Computed values

unsupported (100) nanosheet comprising 7 cationic layers of orthorhombic Pca21-Hf$_{0.5}$Zr$_{0.5}$O$_{2}$, polarization along the c axis, alternating Hf/Zr layers, bare surfaces | r2SCAN+rVV10 (remark: not checked against measurements) | spacing between cation layers 1 and 2 (counted from the polarization's positive face) 2.652 Å | spacing between cation layers 2 and 3 (counted from the polarization's positive face) 2.645 Å | spacing between cation layers 3 and 4 (counted from the polarization's positive face) 2.637 Å | spacing between cation layers 4 and 5 (counted from the polarization's positive face) 2.636 Å | spacing between cation layers 5 and 6 (counted from the polarization's positive face) 2.647 Å | spacing between cation layers 6 and 7 (counted from the polarization's positive face) 2.665 Å
free-standing (110) slab of monoclinic (P21/c) ZrO$_{2}$ with 8 cation layers, double-sided H$_{2}$O adsorption, 1 per side per 39 Å² cell | r2SCAN+rVV10 (remark: not checked against measurements) | spacing between cation layers 1 and 2 (counted from the surface, mean of both faces) 1.352 Å | spacing between cation layers 2 and 3 (counted from the surface, mean of both faces) 2.222 Å | spacing between cation layers 3 and 4 (counted from the surface, mean of both faces) 1.469 Å | spacing between cation layers 4 and 5 (counted from the surface, mean of both faces) 2.167 Å
polar o-HfO$_{2}$ (011) (bulk Pmn2_1, free-standing slab, 5 cation layers), surfaces labeled by the direction of P in the as-cut film, nothing adsorbed, axes of the 3.4 × 5.1 × 3.8 Å cell | r2SCAN+rVV10 (remark: not checked against measurements; the film left that phase as it relaxed, and what it became depends on the search) | spacing between cation layers 1 and 2 (counted from the polarization's positive face) 3.159 Å | spacing between cation layers 2 and 3 (counted from the polarization's positive face) 3.146 Å | spacing between cation layers 3 and 4 (counted from the polarization's positive face) 3.146 Å | spacing between cation layers 4 and 5 (counted from the polarization's positive face) 3.159 Å